With harmonic transition-state theory on optB88-vdW//rev-vdW-DF2, we obtain for the reaction HI* → H* + I* on Ir(111) precovered with 1.9 (MeCp) per nm² (supercell area of 1.61 nm²) (remark: the same calculation in rev-vdW-DF2 missed its lab check on clean surfaces' barriers; the saddle is mainly another motion than the bond's breaking) a log10 k<sub>f</sub>(200 °C) in s⁻¹ of 10.5, a log10 k<sub>f</sub>(300 °C) in s⁻¹ of 10.9, a log10 k<sub>f</sub>(400 °C) in s⁻¹ of 11.2 and a log10 k<sub>b</sub> (s⁻¹ per site, unit coverages) at 300 °C of -2.9.
Calculations on ligand loss on Rh(100) (Rh(acac)3* → Rh(acac)2* + acac*) (acac: acetylacetonate) with harmonic transition-state theory on optB88-vdW//rev-vdW-DF2 (remark: the same calculation in rev-vdW-DF2 missed its lab check on barriers; DFT didn't follow the whole path) yield a log10 k<sub>f</sub>(200 °C) in s⁻¹ of 6.2, a log10 k<sub>f</sub>(300 °C) in s⁻¹ of 7.4, a log10 k<sub>f</sub>(400 °C) in s⁻¹ of 8.2, a log10 k<sub>b</sub> (s⁻¹ per site, unit coverages) at 300 °C of -6.6 and a log10 of the reactive sticking coefficient at 300 °C of 0.0.